First-principles data

According to transition-state theory on optB88-vdW//r2SCAN+rVV10, MoO2Cl2 adsorbed on a full inhibitor layer of butanethiol (bound by BuSH + OH* → C4H9S* + H2O; 3.1 per nm²) on amorphous Ta2O5 with 4.7 OH per nm² (1.27 nm² cell, gas at 10 Pa) (remark: not checked against measurements; one patch of a glass that a learned potential made; the slab has a lower form; with estimated vibrations) has a log10 θ_eq of the intact molecule at 400 °C, neglecting reactions of -7.9.

According to transition-state theory on HSE06-D3(BJ)//r2SCAN+rVV10, tetrakis(dimethylamido)zirconium adsorbed on a full inhibitor layer of bis(dimethylamino)dimethylsilane (bound by SiMe2(NMe2)2 + H* → SiC4H12N* + C2H7N; 2.3 per nm²) on hydroxylated monoclinic ZrO2(-111) with 4.5 bridging OH nm⁻² (1.33 nm² cell, gas at 10 Pa) (remark: not checked against measurements; the reference layer relaxed to a lower form; with estimated vibrations) has a log10 θ_eq of the intact molecule at 250 °C, neglecting reactions of -9.2.

At the transition-state theory on optB88-vdW//r2SCAN+rVV10 level, tetrakis(tert-butoxo)hafnium adsorbed on clean Ru(0001) surface (1.57 nm² cell, gas at 10 Pa) (remark: not checked against measurements) shows a log10 θ_eq of the intact molecule at 250 °C, neglecting reactions of 0.0.

At the transition-state theory on r2SCAN+rVV10 level, MoOCl4 adsorbed on a full inhibitor layer of acetylacetone (enol) (bound by Hacac → C5H7O2* + ½ H2; 2.7 per nm²), less one molecule per cell, on clean W(110) surface (1.48 nm² cell, gas at 10 Pa) (remark: not checked against measurements; with estimated vibrations) shows a log10 θ_eq of the intact molecule at 400 °C, neglecting reactions of 0.0.

At the transition-state theory on r2SCAN+rVV10 level, H2 adsorbed on a full inhibitor layer of (dimethylamino)trimethylsilane (bound by SiMe3(NMe2) + H* → SiC3H9* + C2H7N; 0.7 per nm²) on methylated a-SiO2 representing SiOCH, with surface densities of 2.8 nm⁻² for Si-CH3 and 1.4 nm⁻² for OH (1.45 nm² cell, gas at 10 Pa) (remark: this method missed its lab check on layers' densities and losses; one patch of a glass that a learned potential made; the slab may have a lower form) shows a log10 θ_eq of the intact molecule at 250 °C, neglecting reactions of -6.7.

According to transition-state theory on r2SCAN+rVV10, HfCl4 adsorbed on a full inhibitor layer of ethanethiol (bound by EtSH → C2H5S* + ½ H2; 6.1 per nm²), less one molecule per cell, on clean Cu(111) surface (1.48 nm² cell, gas at 10 Pa) (remark: not checked against measurements; the inhibitors move aside, over an unknown barrier; with estimated vibrations) has a log10 θ_eq of the intact molecule at 250 °C, neglecting reactions of -1.8.

According to transition-state theory on r2SCAN+rVV10, tetrakis(dimethylamido)hafnium adsorbed on a full inhibitor layer of ethanol (bound by EtOH + OH* → C2H5O* + H2O; 5.9 per nm²) on a-HfO2 (6.7 OH/nm²) (1.19 nm² cell, gas at 10 Pa) (remark: not checked against measurements; one patch of a glass that a learned potential made; with estimated vibrations) has a log10 θ_eq of the intact molecule at 250 °C, neglecting reactions of -8.0.

At the transition-state theory on r2SCAN+rVV10 level, MoCl5 adsorbed on a full inhibitor layer of (dimethylamino)trimethylsilane (bound by SiMe3(NMe2) → SiC3H9* + C2H6N*; 1.3 per nm²), less one molecule per cell, on clean TiSi2(001) with the C54 structure (1.57 nm² cell, gas at 10 Pa) (remark: not checked against measurements; the inhibitors move aside, over an unknown barrier; the slab has a lower form; with estimated vibrations) shows a log10 θ_eq of the intact molecule at 400 °C, neglecting reactions of 0.0.

At the transition-state theory on optB88-vdW//r2SCAN+rVV10 level, HfCl4 adsorbed on a full inhibitor layer of 3-hexyne (bound by hexyne → C6H9* + ½ H2; 2.8 per nm²) on bare TiN(100) (1.78 nm² cell, gas at 10 Pa) (remark: not checked against measurements; its electronic state is in doubt; with estimated vibrations) shows a log10 θ_eq of the intact molecule at 250 °C, neglecting reactions of -8.2.

At the transition-state theory on r2SCAN+rVV10 level, (1-ethyl-1,4-cyclohexadiene)(ethylbenzene)ruthenium adsorbed on AlN(0001), with NH2 on three in four of the top Al atoms and NH3 on the rest (1.00 nm² cell, gas at 10 Pa) (remark: not checked against measurements; crowded by its periodic images; the polar slab has an unscreened field) shows a log10 θ_eq of the intact molecule at 250 °C, neglecting reactions of -6.3.

At the transition-state theory on HSE06-D3(BJ)//r2SCAN+rVV10 level, MoO2Cl2 adsorbed on a full inhibitor layer of bis(dimethylamino)dimethylsilane (bound by SiMe2(NMe2)2 + H* → SiC4H12N* + C2H7N; 2.0 per nm²) on β-Si3N4(0001) with 6.0 OH and 6.0 NH per nm² (1.50 nm² cell, gas at 10 Pa) (remark: not checked against measurements; the slab has a lower form; with estimated vibrations) shows a log10 θ_eq of the intact molecule at 400 °C, neglecting reactions of -9.5.

At the transition-state theory on r2SCAN+rVV10 level, TiBr4 adsorbed on 2×1-reconstructed Si(100) with both atoms of each dimer terminated by one H apiece (1.18 nm² cell, gas at 10 Pa) (remark: not checked against measurements) shows a log10 θ_eq of the intact molecule at 250 °C, neglecting reactions of -9.9.

At the transition-state theory on rev-vdW-DF2//r2SCAN+rVV10 level, bis(ethylcyclopentadienyl)ruthenium adsorbed on a full inhibitor layer of butanethiol (bound by BuSH → C4H9S* + ½ H2; 5.9 per nm²) on clean Mo(110) surface (1.54 nm² cell, gas at 10 Pa) (remark: not checked against measurements; with estimated vibrations) shows a log10 θ_eq of the intact molecule at 250 °C, neglecting reactions of -11.0.

According to transition-state theory on rev-vdW-DF2//r2SCAN+rVV10, aniline adsorbed on a-Al2O3 (7.2 OH/nm²) (1.11 nm² cell, gas at 10 Pa) (remark: not checked against measurements; one patch of a glass that a learned potential made; the slab has a lower form) has a log10 θ_eq of the intact molecule at 250 °C, neglecting reactions of -2.2.

According to transition-state theory on HSE06-D3(BJ)//r2SCAN+rVV10, methoxo(methyl)bis(methylcyclopentadienyl)hafnium adsorbed on amorphous WO3 with 4.1 OH per nm² (a model of tungsten's native oxide) (1.46 nm² cell, gas at 10 Pa) (remark: not checked against measurements; one patch of a glass that a learned potential made) has a log10 θ_eq of the intact molecule at 250 °C, neglecting reactions of -4.3.

According to transition-state theory on HSE06-D3(BJ)//r2SCAN+rVV10, HfCl4 adsorbed on a full inhibitor layer of butanethiol (bound by BuSH + OH* → C4H9S* + H2O; 4.1 per nm²), less one molecule per cell, on Mo native oxide, modeled as a-MoO3 with 4.1 OH/nm² (1.46 nm² cell, gas at 10 Pa) (remark: not checked against measurements; one patch of a glass that a learned potential made; with estimated vibrations) has a log10 θ_eq of the intact molecule at 250 °C, neglecting reactions of -1.1.

According to transition-state theory on optB88-vdW//r2SCAN+rVV10, dichlorobis(cyclopentadienyl)hafnium adsorbed on clean Pt(111) surface (1.07 nm² cell, gas at 10 Pa) (remark: not checked against measurements; a lower, reacted state exists; its electronic state is in doubt) has a log10 θ_eq of the intact molecule at 250 °C, neglecting reactions of -2.1.

According to transition-state theory on optB88-vdW//r2SCAN+rVV10, bis(ethylcyclopentadienyl)ruthenium adsorbed on a full inhibitor layer of aniline (bound by aniline + OH* → C6H6N* + H2O; 3.6 per nm²), less one molecule per cell, on w-CoO(0001) with a bridging OH density of 5.7 × 10¹⁴ cm⁻² (Co native oxide model) (1.40 nm² cell, gas at 10 Pa) (remark: not checked against measurements; the reference layer relaxed to a lower form; this method nearly closes the oxide's gap; with estimated vibrations) has a log10 θ_eq of the intact molecule at 250 °C, neglecting reactions of -2.0.